DFT results

With PBEsol, we obtain for a (110) film of RhCu4Al5 (about 9 Å thick ({310} on the underlying cubic axes), with Ag for the outermost Cu) a mean nearest-neighbour (NN) spacing of 2.538 Å, a distance between the outermost atomic planes of 8.595 Å and a minimum distance d_min from a substitution site to any atom in the rest of the slab of 2.617 Å.
With PBEsol, we obtain for a (010) film of NiCu2Al2 (about 7 Å thick ({001} on the underlying tetragonal axes), with Sn for the outermost Al) a mean nearest-neighbour (NN) spacing of 2.487 Å, a distance between the outermost atomic planes of 6.286 Å and a minimum distance d_min from a substitution site to any atom in the rest of the slab of 2.598 Å.
Calculations on the (001) surface of NaFeGe2O6 in C2/c (10.5 Å film) with HSE06 (remark: not the ground state) yield a mean nearest-neighbour (NN) spacing of 1.788 Å, a slab thickness between the outermost nuclei of 10.53 Å and a shortest interatomic distance of 1.661 Å.
Calculations on Al2Ni2Y (100) in I4/mmm (4.0 Å thick) with r²SCAN yield a mean nearest-neighbour (NN) spacing of 2.420 Å, a slab thickness between the outermost nuclei of 2.755 Å and a shortest interatomic distance of 2.322 Å.
Calculations on the (010) facet of CaZrO3 (calcium zirconium oxide) in Cmcm (10.3 Å thick) with HSE06 yield a mean nearest-neighbour (NN) spacing of 2.105 Å, a slab thickness between the outermost nuclei of 9.307 Å and a shortest interatomic distance of 2.030 Å.
With r²SCAN, we obtain for Nb2Ta2CN3 (11-20) in P-3m1 (6.1 Å thick) a mean nearest-neighbour (NN) spacing of 2.082 Å, a slab thickness between the outermost nuclei of 4.997 Å and a shortest interatomic distance of 2.028 Å.
With r²SCAN, we obtain for Ag5Pd6Mg (010) in Cmmm (18.0 Å thick) a mean nearest-neighbour (NN) spacing of 2.769 Å, a slab thickness between the outermost nuclei of 16.44 Å and a shortest interatomic distance of 2.687 Å.
With HSE06, we obtain for the (001) surface of MgCd2SSe2 in Immm (11.7 Å film) a mean nearest-neighbour (NN) spacing of 2.660 Å, a slab thickness between the outermost nuclei of 9.907 Å and a shortest interatomic distance of 2.574 Å.